Within r2SCAN+rVV10, a shorted capacitor of polar (Pca21) Hf0.5Zr0.5O2 (111) between Ru(0001) electrodes (6 cation planes thick, ordered alloy, at -2% biaxial strain, hcp Ru strained to fit the film, abrupt single-domain model, polarization counted from cubic fluorite, at the interface that the polarization points away from) (remark: not checked against measurements) is found to have an interfacial Hf–Ru contact density (Hf in the film, Ru in the electrode) of 16.1 per nm², a minimum distance between Hf in the film and Ru in the electrode of 3.06 angstrom and a mean contact distance d(Hf_film–Ru_electrode) of 3.48 angstrom.